zircon-type HfSiO4, As_i center; DD-RSH-CAM; dNN(As–O) at q = +5: 1.63 Å; dNN(As–O) at q = +3: 1.71 Å; dNN(As–O) at q = +1: 1.93 Å; dNN(As–O) at q = -1: 1.98 Å; dNN(As–Si) at q = -3: 2.20 Å; dNN(As–Si) at q = -5: 2.16 Å